First-principles data

gas-phase dissociative electron attachment e⁻ + WO(NMe2) → W(NMe2) + O⁻ / PBE0-D3(BJ)//ωB97X-D3(BJ) (remark: not checked against measurements) / minimum energy thermochemically required for the reaction at 0 K: 6.01 eV
the gas-phase reaction RuCpEt(CO)2 + H2O → RuCp(OH)(CO)2 + C2H6 / transition-state theory on PBE0-D3(BJ) (remark: not checked against measurements; the barrier from the reactants' complex may be much higher) / log10 of the reaction frequency per molecule (s⁻¹) in 100 Pa of co-reactant at 200 °C: -20.5 / log10 of the reaction frequency per molecule (s⁻¹) in 100 Pa of co-reactant at 300 °C: -16.5 / log10 of the reaction frequency per molecule (s⁻¹) in 100 Pa of co-reactant at 400 °C: -13.6
P in place of one N atom 4.8 Å below the N-terminated ε-TaN(10-11) surface / rev-vdW-DF2 (remark: this method missed its lab check on pure metals) / substitution energy (P taken from gaseous PH3 minus 3/2 H2, N returned to gaseous NH3 minus 3/2 H2): 3.13 eV
bond scission of adsorbed AlH<sub>3</sub> that gives AlH<sub>2</sub>* and H* on rhodium (111) / r²SCAN+rVV10//rev-vdW-DF2 (remark: this method puts whole depositions too far uphill; a bond is so stretched that an adsorbate may be little more than its pieces; the slab's lower magnetic state isn't used) / reaction energy for separately adsorbed reactants and products: -0.04 eV